BaSrSb (001) surface [I4/mmm, No. 139] by r2SCAN+rVV10 => E_vac − E_F 1.56 eV
NaY2S3 (0001) surface [P-3m1, No. 164] by GGA-PBEsol => surface energy 0.57 J/m2
TiGeAs [P4/nmm, No. 129] by r²SCAN => magnetic moment 0.00 Bohr magnetons per atom
MgZnHfO4 (110) surface [P4_122, No. 91] by r²SCAN => surface energy 1.30 J/m2